First-principles data

Compound  Space group  Case  Method  Result  measured
InSe  P-3m1  -  r2SCAN  net magnetic moment 0.00 μB per atom  -
Ni11OsP4  P1  -  r2SCAN  formation energy -0.37 eV per atom  -
In4AsP3  P6_3mc  -  r2SCAN+rVV10  bulk modulus 68 GPa  -
Zn2GeTe4  I-42m  neutral Ge vacancy defect (VGe), Ge-rich conditions  r2SCAN+rVV10  formation energy 1.25 eV  -
AlBeB3O7(311) slab  C222_1  -  r2SCAN  surface energy 1.27 J/m²  -
VRhO4  I4_1md  -  r2SCAN  net magnetic moment 0.00 μB per atom  -
OsNiTa6  Pm-3  -  r2SCAN  net magnetic moment 0.00 μB per atom  -
ThY7B16  P6/mmm  -  LDA  formation energy -0.60 eV per atom  -
Zr12CsSi12Te8Se4Br  Cmmm  -  r2SCAN+rVV10  volume 22.3 Å³ per atom  -
OsSi2P4  P1  -  r2SCAN  computed least direct gap 1.29 eV  -
ThCr2Si2-type Co2ScSi2  -  -  r2SCAN  computed band gap 0.00 eV  -
In26TcP26Se  F-43m  -  HSE06  computed band gap 0.00 eV  -
SnSiS4  I-4  -  HSE06  computed least direct gap 3.44 eV; computed band gap with spin-orbit coupling 3.38 eV  -
Pd5Ni3Tc6  P-6  -  r2SCAN  density 11.27 g/cm³; energy above competing phases 48 meV/atom; cohesive energy 5.18 eV/atom; states at Fermi level 0.61 per eV per atom  -
NaSbO2  C2/c  -  r2SCAN  density 4.78 g/cm³; energy above competing phases 15 meV/atom; cohesive energy 3.93 eV/atom  -
Al3LiSiB2O10  Pc  -  HSE06  computed band gap 8.76 eV  -
Pb3Ru3O10  P23  -  r2SCAN  formation energy -1.20 eV per atom  -
Hf5ZrS8  Cm  (11-1) surface, slab: large  the study of adsorption in BEEF-vdW (on RPBE's structures)  spread of the adsorption energy of H over BEEF-vdW's ensemble 0.13 eV  -
SnScNaO4  Pmc2_1  -  LDA  shear modulus 70 GPa; Young's modulus 177 GPa  -
Be2GeSiN4  I-4  neutral Si vacancy  r2SCAN  change of the net moment by a vacancy 0.00 μB  -
ZnNi9O4(OH)8F4  P2/m  -  r2SCAN+U  mean surface energy of the equilibrium shape 0.50 J/m²; share of the equilibrium shape on its main form of face 29 %; flatness of the equilibrium shape 1.22; elongation of the equilibrium shape 2.09; sphericity of the equilibrium shape 0.83; formation energy of a 5 nm particle -1.373 eV per atom  -
ZnAg2Cl4  Fd-3m  -  LAK  formation energy -1.17 eV per atom  -
Ru2Mg2Ca3Si2  I4/mmm  -  r2SCAN+rVV10  bulk modulus 47 GPa  -
SnCo4Ti4Sb3H  Cm  -  r2SCAN  density 7.42 g/cm³; cohesive energy 4.42 eV/atom  -
CrIn2FeO6  R3  -  HSE06  largest atomic moment 4.03 μB; magnetisation 0.21 T; lead of parallel spins over the best other order -10 meV per magnetic atom  -
SnP2N4  Cmm2  -  HSE06  computed band gap 3.80 eV  -
PdSnTe  P213  -  r2SCAN  formation energy -0.42 eV per atom  -
corundum-type In2O3  R-3c  -  diffusion Monte Carlo on cohesion (with LDA's fixed nodes)  cohesive energy by diffusion Monte Carlo 4.57 eV per atom  In2O3 (cubic, Ia-3): cohesive energy 2152 kJ/mol (atomization energy at 0 K)
ScMg2Sr2LiN4  P2_1  -  HSE06  computed band gap 2.78 eV  -
Ta2Hf5KN8  P-6m2  -  r2SCAN  density 12.11 g/cm³; cohesive energy 7.02 eV/atom; states at Fermi level 0.204 per eV per atom  -
GaCuBa(010) slab  Pnma  -  r2SCAN  work function 2.58 eV  -
V6Sc3C8  P31m  -  r2SCAN  net magnetic moment 0.00 μB per atom  -